{"compound": "monoclinic NbTaC", "space_group": "P2/m", "system": "Hf_Ta (site 1 of 2), 1 in 8", "method": "SevenNet-0 (machine-learned potential)", "substitution energy [eV]": -0.35}
{"compound": "tetragonal GaZr2", "space_group": "I4/mcm", "system": "Si_Ga, 1 in 8", "method": "PET-MAD-S 1.6 (machine-learned potential)", "substitution energy [eV]": -0.77}
{"compound": "trigonal Zr2CN", "space_group": "P-3m1", "system": "Cl_C (site 2 of 2), 1 in 9", "method": "LAK", "remark": "doubtful: it includes the strain energy of another functional's geometry", "substitution energy [eV]": 0.40}
{"compound": "InAlAsSb", "space_group": "R3m", "system": "P substituting for As, 1 in 7", "method": "r2SCAN", "remark": "doubtful: it includes the strain energy of another functional's geometry", "substitution energy [eV]": 0.13}